DFT results

compound	space group	case	functional	remark	result
CaPdNi3B	P6/mmm	-	r²SCAN	-	unit-cell edge length a 5.069 angstrom; lattice parameter c 7.041 angstrom
BaBF5	Pmn21	-	PBEsol0	-	calculated largest energy gap near the Fermi level 10.46 eV; calculated energy of the lowest unoccupied state relative to the highest occupied state 10.46 eV
CdCN2	R-3m	Ga_Cd, with 12.5% gallium	HSE06	-	calculated largest energy gap near the Fermi level 2.741 eV; calculated energy of the lowest unoccupied state relative to the highest occupied state 0.000 eV
AgZn2Ga	P4/mmm	Co substituting for Zn, 1 in 16	GGA-PBEsol	-	substitution energy E_sub -0.08 eV
Pd3Au4	Immm	(010) surface, 5.9 Å film	HSE06	doubtful: it includes the strain energy of another functional's geometry	surface energy γ 1.33 J/m^2
Mg3PtAl3Ge2	P-62m	Si_Ge, 1 out of 6	r²SCAN	doubtful	DOS within ~0.4 eV of E_F 0.229 states/eV per atom
CaLa2Si2	P4/mbm	Ga_Si, 1 out of 12	PET-OMat-S (machine-learned potential)	-	substitution energy E_sub 0.48 eV
Mg2AgGaSe4	I-42m	-	PET-OMat-S (machine-learned potential)	-	compression modulus 46 GPa
Hf4RhCu	P4/mmm	Fe_Cu, 1 out of 4	r²SCAN	-	substitution energy E_sub 0.73 eV
K2CdSiTe4	I-42m	(100) surface, 4.2 Å film	HSE06	-	mean NN distance 2.842 angstrom; film thickness measured between the outermost atomic centers 2.733 angstrom; min. internuclear distance 2.540 angstrom
Y2Pt6P	C2/m	-	TM	-	DOS within ~0.4 eV of E_F 0.380 states/eV per atom
Y2ZnAl	Fm-3m	-	r2SCAN+SOC	-	DOS within ~0.4 eV of E_F 0.568 states/eV per atom
FeAuSb4	P21/c	(010) surface, 12.8 Å film	LDA	-	magnetic moment per atom 0.05 μ_B/atom
Ti3Al	P63/mmc	Hg_Al, 1 out of 12	LDA	doubtful: it includes the strain energy of another functional's geometry	substitution energy E_sub 0.72 eV
δ′-NbN	-	Ag_Nb, 1 out of 18	HSE06	-	DOS within ~0.4 eV of E_F 0.166 states/eV per atom
Ba2LaRuO6	P-1	Y substituting for Ba, 1 in 6	GGA-PBEsol	not the ground state	substitution energy E_sub -0.93 eV
RuSnSe(100) surface	P21/c	11.8 Å thick film	MS1	doubtful: it includes the strain energy of another functional's geometry	surface energy γ 0.81 J/m^2
Y2PdAuAl4(010) surface	Amm2	10.9 Å thick film	PET-MAD-S 1.6 (machine-learned potential)	-	surface energy γ 1.50 J/m^2
Hf2ZnIn(110) surface	P4/mmm	4.3 Å thick film	LDA	-	surface energy γ 1.76 J/m^2
SnSi7	Pmm2	Al_Si (site 4 of 7), 1 out of 28	PET-OMAD-S (machine-learned potential)	-	substitution energy E_sub 0.45 eV
CrAg8	I4/mmm	neutral Ag vacancy (next to 11 Ag and 1 Cr), 27-atom cell	LDA	doubtful	spin polarization near E_F -1.38 %
Ru2RhNi2Al5	P4mm	-	PET-OMat-S (machine-learned potential)	-	lowest optical-branch frequency at the BZ center (negative for an imaginary mode) 82.28 cm-1
Mn2FeCo5Ni12	Pm	-	MEAM (force field)	-	compression modulus 192 GPa
Mg2TiAu3(101) surface	P4/mmm	12.1 Å thick film	LDA	-	calculated band gap E_g 0.00 eV
InTiF5	Imm2	(010) surface, 4.5 Å film	GGA-PBEsol	-	ionization energy 7.55 eV
Au13Cu2(110) surface	P-1	7.9 Å thick film	r²SCAN	-	DOS within ~0.2 eV of E_F 0.269 states/eV per atom
Lu3In3Te2Se4	P1	-	GGA-PBEsol	doubtful: it relaxed to a cell whose proportions differ from the given one's by over 8%	electron effective mass 0.28 m_0
RbLiCdS2	I-4m2	Pd substituting for Li, 1 in 5	HSE06	-	calculated largest energy gap near the Fermi level 1.455 eV; calculated energy of the lowest unoccupied state relative to the highest occupied state 1.257 eV; total spin magnetic moment of the cell 1 μ_B; largest local spin magnetic moment μ_spin 0.573 μ_B
Ti5WRu6	-	(001)-cut slab, roughly 13 Å in thickness, a {110} face of the cubic parent, outermost ruthenium substituted with rhodium	HSE06	-	calculated band gap E_g 0.00 eV
InCu3O2(110) surface	Cmce	9.2 Å thick film	HSE06	-	calculated lowest direct bandgap 1.291 eV
Mn2Sn3O8	C2/m	-	HSE06	-	magnetic moment per atom 0.77 μ_B/atom
SrLaAsS(11-20) surface	R3m	4.3 Å thick film	SCAN+rVV10	doubtful: it includes the strain energy of another functional's geometry	surface energy γ 0.92 J/m^2